Compound  Space group  Method  Formation energy per atom [eV per atom]
PtSnS  #31  r²SCAN  -0.64
BaGeSi  #156  r²SCAN  -0.50
NaMgN  #129  r2SCAN+rVV10  -0.48
RbGeCl3  #164  r2SCAN+rVV10  -1.51
NbWO2Cl4  C2/m  r2SCAN+rVV10  -1.83
CaSnTe2  #6  r2SCAN+rVV10  -1.09
Mg3ZnTe4  #121  r2SCAN+rVV10  -0.89
LuRh6Ge4  #187  r²SCAN  -0.75